DFT results

Crystal & Symmetry & Method & Result \\
\hline
ScZr & Pmmn, No. 59 & DFT-r2SCAN & resistivity times mean free path along worst axis 19.0 ×10⁻¹⁶ Ω m² \\
S2SeSnY4 & P2/m, No. 10 & DFT-r2SCAN & mean Bader basin volume (Y) 16.1 Å³; mean Bader basin volume (Sn) 38.5 Å³; mean Bader basin volume (Se) 32.3 Å³; mean Bader basin volume (S) 28.7 Å³ \\